compound; symmetry; functional; calculated smallest direct band-gap energy Eg,dir [eV]
LaInTe2; No. 166; HSE; 1.56